According to HISS, As incorporated on the O sublattice (As(O)) in monoclinic hafnium(IV) oxide (P21/c) (3-fold Hf-coordinated O site, mean distance 2.08 Å, total magnetic moment 1 μB for q = +2 and 0 μB for q = +1, metastable configuration for q = +1) (remark: it has rearranged away from the named sites; one charge is never the lowest (negative U); such barriers missed their lab check, and real ones can be far lower) has a classical electron capture barrier at charge +2 from the configuration coordinate diagram of 1.39 eV and a Marcus-theory energy barrier to electron capture, initial charge +2 of 1.35 eV.